- the gas-phase dissociative electron attachment e⁻ + SiH2(SH) → SiH(SH) + H⁻: ωB97M-V//ωB97X-D3(BJ) (remark: not checked against measurements) thermochemical threshold energy at 0 K 1.39 eV
- the gas-phase dissociative electron attachment e⁻ + WH2F3 → WHF3⁻ + H: PBE0-D3(BJ)//ωB97X-D3(BJ) (remark: not checked against measurements; a ground state's spin is unsure) thermochemical threshold energy at 0 K 0.83 eV
- gas-phase ion-pair dissociation e⁻ + Ti(O)H → TiO⁺ + H⁻ + e⁻: r2SCAN-D4//ωB97X-D3(BJ) (remark: not checked against measurements) thermochemical threshold energy at 0 K 8.72 eV
- gas-phase ion-pair dissociation e⁻ + MoO2Cl2 → MoO2Cl⁺ + Cl⁻ + e⁻: B2GP-PLYP-D3(BJ)//ωB97X-D3(BJ) (remark: not checked against measurements) thermochemical threshold energy at 0 K 9.92 eV
- reaction HfF4(g) + e⁻ → HfF3⁻(g) + F(g): PBE0-D3(BJ)//ωB97X-D3(BJ) (remark: not checked against measurements) thermochemical threshold energy at 0 K 5.64 eV
- the gas-phase ion-pair formation e⁻ + LaOBr → LaO⁺ + Br⁻ + e⁻: CCSD(T)//ωB97X-D3(BJ) (remark: not checked against measurements) thermochemical threshold energy at 0 K 6.17 eV
- gas-phase dissociative ionization e⁻ + HfEt(NMe2)3 → HfEt(NMe2)2⁺ (rearranged) + NMe2 + 2 e⁻: PBE0-D3(BJ)//ωB97X-D3(BJ) (remark: not checked against measurements) thermochemical threshold energy at 0 K 9.34 eV
- gas-phase dissociative ionization e⁻ + BeMe → Be + CH3⁺ + 2 e⁻: r2SCAN-D4//ωB97X-D3(BJ) (remark: not checked against measurements) thermochemical threshold energy at 0 K 12.53 eV
- gas-phase reaction e + CF3NO → CF3N⁺ + O + 2e with rearrangement of the fragment ion, parent molecule: trifluoronitrosomethane: PBE0-D3(BJ)//ωB97X-D3(BJ) thermochemical threshold energy at 0 K 15.95 eV
- gas-phase ion-pair formation e⁻ + ZrCpBr2 → ZrBr2⁺ + Cp⁻ + e⁻: PBE0-D3(BJ)//ωB97X-D3(BJ) (remark: not checked against measurements) thermochemical threshold energy at 0 K 10.12 eV
- ionizing electron–Cu(CO)3 collision producing Cu(CO)2 + CO⁺ + 2e in the gas phase: B2GP-PLYP-D3(BJ)//ωB97X-D3(BJ) (remark: not checked against measurements) thermochemical threshold energy at 0 K 15.08 eV
- ionizing electron–Ru(CO)2(NH3) collision producing Ru(CO)2 + NH3⁺ + 2e in the gas phase: PBE0-D3(BJ)//ωB97X-D3(BJ) (remark: not checked against measurements) thermochemical threshold energy at 0 K 11.44 eV